Calculated properties

DFT (PBE) gives SiSn [Pm] a min. NN distance for Sn of 2.578 Å.
r2SCAN meta-GGA gives SnGe [P2/c] a min. NN distance for Sn of 2.845 Å.